Simulation summary

1. GeO2 glass, reaction Ge-O + H2 → Ge-H + H-O of one molecule with one Ge-O bond, at one typical 1.74 Å bond of the attacked GeO4 unit, leaving O shared by 2 Ge with a bond angle of 126°, molecule adjacent prior to reaction: r²SCAN+rVV10 (remark: a learned potential made the glass) Ge(attacked)–O(leaving) distance 1.75 Å, distance of the molecule's attacking hydrogen atom from the attacked germanium atom 3.70 Å, H···H distance (attacking atom of the molecule to transferred atom) 0.75 Å, O(leaving)–H(transferred) distance 2.67 Å